First-principles data

## unfunctionalized (10-10) face of ZnO in the wurtzite structure, surface Zn atom (bonded to 3 O, and to N of the adsorbate; 0.1 Å above the adsorbate-free surface's top heavy atom; one of 2 alike) beside the adsorbed product of the step ZrCp(NMe2)3 → Zr(C5H5)(NMe2)2* + NMe2*, coverage 0.75 × 10¹⁴ cm⁻²
HSE06 ΔSCF on r2SCAN+rVV10 geometries results
remark: its lab check passed, but had no case like this; its calibration, in a metal, may not carry over; the product may have lower forms
Zn 2p3/2 binding energy (referenced to the vacuum level of the adsorbate-free surface, calibrated to one measured line): 1025.95 eV